Computed values

- CCl2F3I (space group Cmce): r²SCAN+D3(BJ)-ATM hole mass (harmonic mean over directions) 1.402 m_e
- Li4Rb3KTe4 (space group I4mm), -1.5% biaxial strain in the (001) plane: GGA-PBEsol (remark: doubtful) hole mass (harmonic mean over directions) 0.726 m_e
- Ag2SiO3 (space group P2_12_12_1), -0.75% biaxial strain in the (001) plane: GGA-PBEsol hole mass (harmonic mean over directions) 1.705 m_e, energy relative to the unstrained cell 0.372 meV/atom, mean in-plane stress, positive in tension -0.502 GPa
- TaCs2SBr5 (space group I4mm): GGA-PBEsol (remark: doubtful) hole mass (harmonic mean over directions) 1.408 m_e
- C6H10N4O (space group P-1), at 1 GPa: r²SCAN (remark: doubtful) hole mass (harmonic mean over directions) 4.191 m_e
- GeIF3 (space group Cmc2_1), at 3 GPa: r²SCAN+D3(BJ) (remark: doubtful) hole mass (harmonic mean over directions) 1.378 m_e
- Bi2Ag3KRb2 (space group R-3m): SOGGA hole mass (harmonic mean over directions) 0.696 m_e
- n-decane (C10H22), at 2 GPa: HSE06+D3 (remark: doubtful) hole mass (harmonic mean over directions) 1.974 m_e
- GaIn4BN6 (space group P3): r²SCAN hole mass (harmonic mean over directions) 0.253 m_e
- AgScSe2 (space group P-3m1), +1.5% biaxial strain in the (10-10) plane: mBEEF hole mass (harmonic mean over directions) 0.307 m_e, energy relative to the unstrained cell -1.380 meV/atom, mean in-plane stress, positive in tension -0.050 GPa
- Ga6PAs5 (space group C2), +1% uniaxial strain along [100]: GGA-PBEsol hole mass (harmonic mean over directions) 0.090 m_e, energy relative to the unstrained cell 0.695 meV/atom, uniaxial stress, positive in tension 1.005 GPa
- Mo2HfSe8 (space group P-3m1): rVV10 (remark: doubtful: the gap is so narrow that the bands may be inverted) hole mass (harmonic mean over directions) 0.459 m_e
- FeTl2Se2 (space group Ibam): r²SCAN+rVV10 (remark: not the ground state; doubtful) hole mass (harmonic mean over directions) 0.747 m_e
- C22H12S4 (space group P-1), at 1 GPa: r²SCAN+D3(BJ) (remark: doubtful: two programs disagree under rVV10) hole mass (harmonic mean over directions) 3.513 m_e
- MgZnO2 (space group P3m1), -3% uniaxial strain along [11-20]: LDA+U (remark: doubtful) hole mass (harmonic mean over directions) 0.832 m_e
- ZnAl2O4 spinel (space group Fd-3m), +1% uniaxial strain along [110]: r²SCAN (remark: doubtful) hole mass (harmonic mean over directions) 0.989 m_e